Simulation summary

In2AlMg [I-4m2] by DFT (PBEsol) (remark: without LO-TO splitting) → highest-frequency Γ mode without LO–TO splitting 196 1/cm
Al2FeMn [P4/mmm], -1% (100) biaxial strain by DFT (PBEsol) (remark: without LO-TO splitting) → highest-frequency Γ mode without LO–TO splitting 359 1/cm
triclinic CaGe2O5, +2% (100) biaxial strain by DFT (PBEsol) (remark: without LO-TO splitting) → highest-frequency Γ mode without LO–TO splitting 806 1/cm
SnCa2GeSe4 [P2/m] by HSE06 hybrid DFT (remark: without LO-TO splitting) → highest-frequency Γ mode without LO–TO splitting 219 1/cm
K2SeS [P6_3mc], +1.5% (0001) biaxial strain by r2SCAN meta-GGA (remark: without LO-TO splitting) → highest-frequency Γ mode without LO–TO splitting 359 1/cm
AlWNbTi [P4mm], external pressure of 2.5 GPa by PET-MAD-S 1.6 (machine-learned potential) (remark: without LO-TO splitting) → highest-frequency Γ mode without LO–TO splitting 312 1/cm
KRbLaYTe4 [P2/m], +1.6% biaxial strain in the (001) plane, other dimensions held by PET-OMat-S (machine-learned potential) (remark: without LO-TO splitting) → highest-frequency Γ mode without LO–TO splitting 151 1/cm
Ti2V [Cmcm] by MACE-MPA-0 (machine-learned potential) (remark: without LO-TO splitting) → highest-frequency Γ mode without LO–TO splitting 219 1/cm